ScIn3GaN5 (Imm2), (100) surface, 3.4 Å film
functional: HSE06
remark: doubtful: the cells may differ in a second way, such as a distortion that only some of them made, so their differences needn't come from the stated change
VBM depth below vacuum: 5.33 eV

gallium monoxide (Immm, no. 71), (100) surface plane, 9.8 Å film
functional: GGA-PBEsol
VBM depth below vacuum: 4.83 eV